Compound  Symmetry  System  Method  Result
SrPdIn  No. 62  -  PBEsol  crystal density 7.10 g/cc; formation energy ΔE_cp relative to the most competing phases -17 meV atom⁻¹; Fermi-level density of states 0.51 per eV per atom
Nd2ScSi2  P4/mbm  (111) surface  r2SCAN  surface energy per unit area 1.37 J/m²